HfSc$_{2}$GeSe$_{6}$ (#148) / DFT (r2SCAN) / density: 5.32 g/cm³ / energy above competing phases: 60 meV/atom / cohesive energy: 4.78 eV/atom
Be$_{3}$Ni (#221) / DFT (r2SCAN) / net magnetic moment: 0.00 μB/atom